Task: estimate the r2SCAN+rVV10 result for Sc2Hf3Ge4 (Pnma).
Answer: density 8.87 g/cm³, energy above competing phases 8 meV/atom, cohesive energy 5.82 eV/atom and states at Fermi level 0.61 per eV per atom

Task: estimate the r²SCAN result for YNiIn (P-62m).
Answer: formation energy -0.55 eV per atom

Task: estimate the HSE result for BaNiF4 (Cmc2_1).
Answer: computed band gap 6.23 eV

Task: estimate the GGA-PBEsol result for the LaAgSi2 (061) surface (Cmcm).
Answer: work function 3.82 eV

Task: estimate the r²SCAN result for CaAg6Al2 (P4/mmm).
Answer: formation energy -0.12 eV per atom

Task: estimate the r2SCAN+rVV10 result for CsBiCl4 (Cmc2_1).
Answer: volume 34.0 Å³ per atom

Q: What does r²SCAN give for the HfVP (210) surface (Pnma)?
A: The surface energy is 2.13 J/m².

Task: estimate the r²SCAN result for CuCd2GaTe4 (I-42m).
Answer: electronic permittivity by r2SCAN 9.55

Task: estimate the r2SCAN+D4 result for Bi2SbTe2 (C2/m).
Answer: magnetic moment 0.00 μB per atom

Task: estimate the r2SCAN+rVV10 result for PbGe2I6 (R-3).
Answer: barrier to sliding 1.30 meV/Å² and barrier to sliding, at the harder gap if there are two 1.30 meV/Å²

Task: estimate the GGA-PBEsol result for the Y6GaS4 (130) surface (Cmcm) (another termination).
Answer: surface energy 1.09 J/m²

Q: What does r²SCAN give for the MoSI (210) surface (F-43m)?
A: The surface energy is 0.44 J/m².

Q: What does optB86b-vdW give for Ba2PtAl (R3m)?
A: The volume is 36.6 Å³ per atom.

Task: estimate the an estimate of Ce³⁺'s light (r2SCAN+U ΔSCF and a learned potential's force constants, scaled to measurement) result for Ca3Ga2Si3O12 (Ia-3d).
Answer: estimated energy of Ce³⁺'s 5d-4f emission 2.51 eV

Q: What does r²SCAN give for the V3CrC (100) surface (C2/m) (NSP calculation)?
A: The work function is 4.77 eV.

Task: estimate the r²SCAN result for the (100) surface of Hf3P (P42/n).
Answer: work function 3.44 eV

Task: estimate the r²SCAN result for Lu7Y8ScO16(O2)8 (Cm).
Answer: density 6.96 g/cm³, energy above competing phases 25 meV/atom and cohesive energy 6.50 eV/atom

Q: What does r²SCAN give for Zr2BN (R-3m) (no spin)?
A: The density is 6.46 g/cm³, the cohesive energy is 6.88 eV/atom and the states at Fermi level is 0.184 per eV per atom.

Q: What does r²SCAN give for Ti2GeC MAX phase?
A: The elongation of the equilibrium shape is 1.36, the flatness of the equilibrium shape is 1, the share of the equilibrium shape on its main form of face is 48 %, the mean surface energy of the equilibrium shape is 2.09 J/m², the formation energy of a 5 nm particle is -0.666 eV per atom and the sphericity of the equilibrium shape is 0.93.

Task: estimate the r²SCAN result for Cu3Mn(IO3)6 (P-1).
Answer: bulk modulus 34 GPa

Q: What does GGA-PBEsol give for V5Mn4Os (P4/mmm)?
A: The density is 9.33 g/cm³, the energy above competing phases is 3 meV/atom and the states at Fermi level is 0.46 per eV per atom.

Q: What does rev-vdW-DF2 give for BiSb2Te4 (R-3m)?
A: The formation energy is -0.09 eV per atom.

Task: estimate the r²SCAN result for Ta5Ga3 (I4/mcm).
Answer: elongation of the equilibrium shape 1, flatness of the equilibrium shape 1.064, share of the equilibrium shape on its main form of face 36 %, mean surface energy of the equilibrium shape 2.49 J/m², formation energy of a 5 nm particle -0.014 eV per atom and sphericity of the equilibrium shape 0.98

Task: estimate the r²SCAN result for TmAgSi (P-62m).
Answer: density 8.79 g/cm³, energy above competing phases -41 meV/atom and states at Fermi level 0.13 per eV per atom